Simulation summary

With ωB97X-D3(BJ), we obtain for the prereaction complex for gas-phase formation of Mo(HCOO)I<sub>3</sub> and HI from MoI<sub>4</sub> and HCOOH by protonolysis (triplet spin state) a Mo-I bond length (bond that breaks during the reaction) of 2.59 angstrom, a MBO of the Mo–I bond that breaks in the reaction of 1.10, a H-O bond length (bond that breaks during the reaction) of 0.98 angstrom, a MBO of the H–O bond that breaks in the reaction of 0.89, a Mo-O internuclear distance for the bond formed in going from reactants to products of 2.27 angstrom and a Mayer bond order (MBO) of the Mo–O bond created during the reaction of 0.26.
With ωB97X-D3(BJ), we obtain for the saddle point for the gas-phase MoI<sub>4</sub> + SiCl<sub>4</sub> → MoClI<sub>3</sub> + SiCl<sub>3</sub>I ligand-exchange reaction (on the S = 1 surface) a length of the breaking Mo–I bond of 2.62 angstrom, a Mayer bond order (MBO) of the Mo–I bond being broken of 0.89, a length of the breaking Si–Cl bond of 2.28 angstrom, a Mayer bond order (MBO) of the Si–Cl bond being broken of 0.74, a r(Mo–Cl) for the bond being formed of 2.51 angstrom and a Mayer bond order of the incipient Mo···Cl bond of 0.56.
Calculations on the gas-phase ligand-exchange reaction MoBr<sub>4</sub> + AlI<sub>3</sub> → MoBr<sub>3</sub>I + AlBrI<sub>2</sub> with ωB97X-D3(BJ) yield a newly formed Mo–I bond distance in product 1 of 2.54 angstrom, a Mayer bond order between the newly bonded Mo and I atoms in the first product of 1.28, a first product's Hirshfeld charge on molybdenum of 0.45 e, a d(Al–Br) of the new bond in the second product of 2.23 angstrom, a Mayer bond order of the new Al-Br bond in the second product of 1.26 and a Hirshfeld charge of the aluminum atom in the second product of 0.38 e.
With ωB97X-D3(BJ), we obtain for the reactant complex of the gas-phase silylation MoI4 + SiH2Cl2 → Mo(SiHCl2)I3 + HI (triplet) a Mo-I bond length (bond that breaks during the reaction) of 2.53 angstrom, a MBO of the Mo–I bond that breaks in the reaction of 1.25, a H-Si bond length (bond that breaks during the reaction) of 1.47 angstrom, a MBO of the H–Si bond that breaks in the reaction of 0.94, a Mo-Si internuclear distance for the bond formed in going from reactants to products of 4.62 angstrom and a Mayer bond order (MBO) of the Mo–Si bond created during the reaction of 0.00.